Simulation summary

formula	space group	system	functional	volume per atom [Å³/atom]
monoclinic Na2H8AsPO10	No. 6	-	LAK	10
orthorhombic NbZr2TiSi8	No. 38	-	r2SCAN meta-GGA	16
TaNbSe5	Pm	-	DFT (PBE)	29
monoclinic Ti3CN2	No. 11	(001) biaxial strain, ε = -2%	PET-OMat-S (machine-learned potential)	10